First-principles data

WC run on L21 AlFeCo2, Ga dopant on a Fe site (Ga_Fe), substituted fraction x = 1/8 finished: electronic density of states near the Fermi level (within about 0.4 eV) = 0.453 states/eV per atom, total spin moment per cell = 34.82 μ_B, largest atomic spin magnetic moment = 2.645 μ_B
r2SCAN meta-GGA run on Ga-Al compound GaAl (C2/m, no. 12) finished: electronic density of states near the Fermi level (within about 0.4 eV) = 0.373 states/eV per atom
optB88-vdW run on MoWGeSi3 (Cm, no. 8), As dopant on a Ge site (As_Ge), 25% As substitution finished: electronic density of states near the Fermi level (within about 0.4 eV) = 0.184 states/eV per atom
MS2 run on InAl3Sb3N (R3m, no. 160) finished: electronic density of states near the Fermi level (within about 0.4 eV) = 0.290 states/eV per atom